* 1T-PtSe2 (space group P-3m1): HSE06 + spin-orbit coupling undoped conductivity over relaxation time (300 K) 1.8 ×10¹⁸ per Ω m s, undoped conductivity over relaxation time (600 K) 5.1 ×10¹⁸ per Ω m s, undoped conductivity over relaxation time (900 K) 11 ×10¹⁸ per Ω m s